Calculated properties

crystal	space group	system	method	result
RbCrS2O8	No. 147	tellurium incorporated on the sulfur sublattice, site fraction 1/6	PBEsol+U	total magnetization of the cell 8.999 Bohr magnetons; maximum local spin moment 2.891 Bohr magnetons
ScZr7 (100) surface	No. 71	film 7.8 angstroms in thickness	HISS	density of electronic states g(E) within roughly 0.2 eV on either side of the Fermi level 0.795 states/eV per atom
tetragonal perovskite potassium metaniobate	-	antimony incorporated on the niobium sublattice, with 25% antimony	r2SCAN meta-GGA	theoretical widest DOS gap near the Fermi level E_F 2.687 eV; theoretical occupied-unoccupied gap 2.687 eV
ScAgSe2 (001) surface	No. 19	film 13.1 angstroms in thickness	HSE06 hybrid DFT	mean distance to the closest neighbouring atom 2.635 Å; extent of the slab's atomic coordinates along the surface normal 12.69 Å; shortest interatomic distance 2.507 Å